Simulation summary

the first transition state in the aqueous oxidation of the Ge-Si bond of GeH2-Si on an edge of a ten-atom cage cut from silicon and capped with H, as on a (100) face, with Si elsewhere (a cluster model of SiGe) by H2O2 (3 further explicit waters, etchant at 1 mol/L, multistep oxidation; at this point: Si-O forms and 2 H transfers) was studied in ωB97M-V/SMD//B3LYP-D4, where its Wiberg bond index (WBI) for the Ge-Si bond to the departing group equals 0.70, its q_IAO(central Ge) equals -0.11 e and its intrinsic atomic orbital (IAO) charge of the departing silicon equals 0.38 e.

Within r²SCAN ΔSCF on r²SCAN+rVV10 geometries, an O atom (bonded to Ru, and to As and Ga of the surface) of intact adsorbed RuO4 on bare GaAs(110) (coverage 0.74 per nm²) (remark: not checked against measurements; partly dissociated, with a bond stretched by over 18%; a bond of the surface opens; less sure, as electrons probably drifted into a level that the hole pulls down) is found to have an O 1s binding energy shift relative to O bonded to Ru in gas-phase RuO₄ of -3.44 eV and a final-state effect on the O 1s core-electron binding energy shift from O bonded to Ru in gaseous RuO₄ of -2.31 eV.

The recoil ejection of F from the surface of H-terminated Si(111) (one H per surface Si) after addition of 1.7 HF per nm² (F atom 0.10 Å below the topmost atom, with 1 F-Si bond to the surface, recoil along the outward surface normal, 1.15 nm² cell, 0 K) was studied in r²SCAN molecular dynamics (remark: this method missed its lab check on differences between elements' cohesive energies; may be off, as the trajectory didn't conserve energy well; from the kinematics of one elastic head-on hit from behind, so not a sputtering threshold), where its lowest helium-ion bombardment energy capable of producing the threshold recoil equals 7.40 eV, its lowest neon-ion bombardment energy capable of producing the threshold recoil equals 4.26 eV, its lowest argon-ion bombardment energy capable of producing the threshold recoil equals 4.87 eV, its lowest krypton-ion bombardment energy capable of producing the threshold recoil equals 7.06 eV, its lowest xenon-ion bombardment energy capable of producing the threshold recoil equals 9.63 eV and its incident e⁻ energy at the onset of ejection by direct momentum transfer equals 35.6 keV.

Within ωB97M-V/SMD//B3LYP-D4, bond-breaking attack by aqueous HF, with H₃O⁺ present, on the Zr–O bond of the Zr-silicate model cluster Zr(OH)₃–OSi(OH)₃ (pathway with the new ligand coordinating to the metal first, 3 additional explicit waters, preformed etchant complex at 1 mol/L) (remark: this method missed its lab check; includes the metal's uptake of water; the metal may hold too few waters; forms with a further bridge, which can be much lower, were left out) is found to have a second-step (3 H transfers) transition-state electronic energy relative to the reactants at infinite separation of -158.8 kJ/mol and a ΔE_el of the Zr–O bond-breaking transition state TS3 vs. separated reactants of -166.3 kJ/mol.

Within rev-vdW-DF2, the transition state for diffusion of O into the Si-terminated C49-TiSi2(021) surface (axes a < c < b, the most weakly bound atom of an adsorbed layer of 4.9 O atoms/nm² (4 per cell), with the others left on the surface, between its most stable site on the surface and that up to 2.37 Å deep) (remark: the real surface would probably be partly covered by its own adatoms) is found to have a maximal host-lattice displacement u_max produced jointly by all O atoms in the cell of 1.09 Å and an E_strain of the host lattice (whole cell, due to all O atoms) of 3.55 eV.

Within optB88-vdW//rev-vdW-DF2, the step H₂O* → OH* + H* on hfac-precovered Ir(211) (1.6 hfac/nm²) (1.82 nm² cell, hfac: hexafluoroacetylacetonate) (remark: not checked against measurements) is found to have a reaction energy E_rxn, non-interacting separate adsorbates of -0.34 eV.

Within r²SCAN+rVV10, the band of the antisymmetric Si-O stretch of O bonded to Ga and Si (one mode per cell) at the reacting site after the step O-H* + O-Si(SiCl3)Cl2* → (O)2Si(SiCl3)Cl* + HCl (earlier: Si2Cl6 binds at O-H and loses Cl as HCl; SiCl3 = trichlorosilyl) on amorphous InGaZnO4 with 6.9 OH per nm² (1.2 nm² cell) (remark: not checked against measurements; one small patch, and a learned potential made the glass; the product may have lower forms) is found to have an infrared intensity per cell for polarization perpendicular to the surface of 4.4 km/mol.

An O atom (bonded to 2 Ga and 1 Zn; 3.20 Å from the defect) at an O vacancy (charge +2; the missing O was bonded to 1 Ga and 3 Zn; nearest metals Ga at 2.1 Å, Zn at 2.2 Å, Zn at 2.3 Å, Zn at 2.4 Å and Zn at 3.7 Å) in amorphous gallium zinc oxide with an atomic Ga:Zn ratio of 1:1 was studied in r²SCAN (remark: such values missed their lab check; a learned potential made the glass), where its ¹⁷O C_Q equals 6.36 MHz and its EFG asymmetry parameter η equals 0.04.

Within LDA on r²SCAN+rVV10 geometries, a short-circuited Pt(111)/wurtzite AlN(0001)/Pt(111) capacitor (8 cation planes thick, fcc Pt strained to fit the film, single domain, with 1/3 O added for each outermost cation at its top interface, polarized toward the top interface) (remark: not checked against measurements; an electrode reconstructed; an interface reacted; an electrode reconstructed in the reference capacitor; includes any change in the interface's reconstruction) is found to have an uncorrected oxygen incorporation energy at the stoichiometric interface with respect to O₂ at 0 K of -2.00 eV per O added.

The band of the symmetric C-H stretch of CH3 bonded to C (the lower in wavenumber of 2 such; one mode per cell) at the reacting site before the step (O)2Hf(NEtMe)2* + H2O → (O)2Hf(NEtMe)(OH)* + HNEtMe (earlier: Hf(NEtMe)4 binds at O-H and loses NEtMe as HNEtMe, then the grafted group loses NEtMe as HNEtMe to another O-H) on a-SiO₂ surface at a coverage of 4.1 OH/nm² (cell area 1.5 nm²) was studied in PBEsol (remark: one small patch, and a learned potential made the glass), where its bond length averaged over the stretching bonds equals 1.108 Å.

A Zn atom (bonded to 3 O and 1 H; to 4 O without the defect; 1.66 Å from the defect) at an O vacancy with one H 3.4 Å away (charge -1; as H on metal; the missing O was bonded to 4 Zn; the metals nearest to the vacant site are In at 1.8 Å, Zn at 1.9 Å, Zn at 1.9 Å, Zn at 2.7 Å and Zn at 3.1 Å) in amorphous indium zinc oxide with an atomic In:Zn ratio of 1:3 was studied in LAK on r²SCAN geometries (remark: such values missed their lab check; a learned potential made the glass; it may ionize in a larger cell; metals trap two of the electrons, and in HSE06 such forms are almost never as stable as charge +1), where its electric quadrupole interaction constant C_Q(⁶⁷Zn) equals 16.1 MHz.

Within HISS, interstitial O near the polar-face SiO₂/4H-SiC interfaces, model 3 (0.3 Å into the 4H-SiC from interface 1, the Si face, (0001), of 4H-SiC against SiO2, bonded to 2 Si at charge 0, bonded to 2 Si at charge -2) (remark: one site in one model; the defect moves or rebonds away from this site; its depth differs with its charge; the same calculation in HSE06 missed its lab check) is found to have an effective Hubbard correlation energy U of the defect at charge -1 of -0.52 eV.

Within HSE06-D3(BJ)//r²SCAN+rVV10 with a ωB97M-V cluster correction, the etch step (*N)SiF3 + Cl2(g) → *NCl + SiClF3(g) (Cl2 breaking the last Si-N back bond; once the site has reacted with 2 HF; the site also has a dative bond) on NH₂/NH-terminated β-Si₃N₄(0001) (6.0 NH₂/nm², 6.0 NH/nm²) (1.50 nm² surface cell) (remark: not checked against measurements; other bonds change too; the by-product is still bonded; the reference surface relaxed to a lower form) is found to have an energy of reaction from infinitely separated reactants to surface-bound products prior to desorption of -0.51 eV and a desorption energy of the gas-phase product of 0.58 eV.

Within RPBE ΔSCF on r²SCAN+rVV10 geometries, an F atom (bonded to Ti) of intact adsorbed TiF4 on adsorbate-free Ru(0001) (adsorption density 0.99 nm⁻²) (remark: not checked against measurements) is found to have a F 1s BE shift (after adding the work function of the surface without adsorbates, reference: F attached to Ti in TiF₄ vapor) of -3.89 eV.

Within r²SCAN, an In atom (bonded to 6 O; 3.78 Å from the defect) at interstitial H (charge -1; as a hydroxyl; nearest metals In at 2.7 Å, In at 2.8 Å, Zn at 2.9 Å, In at 3.2 Å and In at 3.3 Å) in In-Ga-Zn oxide (amorphous, 10:1:1 metal atomic ratio) (remark: not checked against measurements; a learned potential made the glass; it may ionize in a larger cell; metals trap two of the electrons, and in HSE06 such forms are almost never as stable as charge +1; without the cell's charged background, about 0.2 eV higher per unit of positive charge; with the core hole its sign may differ) is found to have an In 1s BE shift (initial state only) vs. mean In BE of the defect-free film of 0.21 eV and a ΔE_B(In 1s, initial state) with respect to the same site in the defect-free cell of -0.14 eV.

Within r²SCAN+rVV10, a shorted capacitor of wurtzite Al0.67Sc0.33N (0001) between Mo(110) electrodes (8 cation planes thick, ordered alloy with zigzag chains of the rarer cation, bcc Mo strained to fit the film, abrupt single-domain model, with 1/3 N removed for each outermost cation at its top interface, polarized toward the top interface, planes counted from the interface that the polarization points away from) (remark: not checked against measurements) is found to have a local density of states at the Fermi energy in cation plane 7 of 0.022 per eV per cation and a local density of states at the Fermi energy in cation plane 8 of 0.088 per eV per cation.